DFT results

DFT-r2SCAN predicts that Ta2CoAs in P21/m has a bulk resistivity times mean free path along the axis where the product is largest of 28.5 ×10⁻¹⁶ Ω m² and a transport spin polarisation of 22 %.